clean (010) face of orthorhombic NiSi (Pnma, shortest axis b), I atom (bonded to 2 Ni of the surface) of reacted SiH2I2 (split into SiH2 (on Ni and Si), I (on Ni) and I (on Si)), coverage 0.89 per nm² / r²SCAN+rVV10 (remark: the thin slab distorts; the surface is metastable, as it has a lower form; other products may be lower) / shortest bond length I-Ni (to the surface): 2.61 Å / longest bond length I-Ni (to the surface): 2.72 Å / height above the adsorbate-free surface's top heavy atom: 2.1 Å
clean (110)-oriented NiAl surface, I atom (bonded to 2 Ni of the surface; one of 2 alike) of intact adsorbed SiH2I2, coverage 1.08 per nm² / r²SCAN+rVV10 (remark: partly dissociated, with a bond stretched by over 18%) / shortest bond length I-Ni (to the surface): 2.64 Å / longest bond length I-Ni (to the surface): 2.73 Å / height above the adsorbate-free surface's top heavy atom: 2.2 Å